Computed values

At the transition-state theory on r2SCAN+rVV10 level, H2 adsorbed on a full inhibitor layer of acetylacetone (enol) (bound by Hacac → C5H7O2* + ½ H2; 2.5 per nm²) on clean (0001) surface of ruthenium (10 Pa gas pressure, 1.57 nm² cell) (remark: this method missed its lab check on layers' densities and losses; the adsorbed molecule has a nearly broken bond) shows a base-10 logarithm of the equilibrium fractional coverage of the intact adsorbate at 250 °C, without reactions of -5.8.
At the r2SCAN+rVV10//rev-vdW-DF2 level, solid Co(cod)(C5H5) (4 formula units per primitive cell of the P21/c molecular crystal) (remark: the same calculation in rev-vdW-DF2 missed its lab check on differences between like compounds; melting and decomposition are ignored; a very soft mode may overstate the entropy and pressure) shows a common logarithm of the equilibrium vapor pressure in Pa at 25 °C of -2.4, a common logarithm of the equilibrium vapor pressure in Pa at 50 °C of -1.0, a common logarithm of the equilibrium vapor pressure in Pa at 100 °C of 1.3, a common logarithm of the equilibrium vapor pressure in Pa at 150 °C of 3.0 and a sublimation temperature at 1 Torr vapor pressure of 396 K.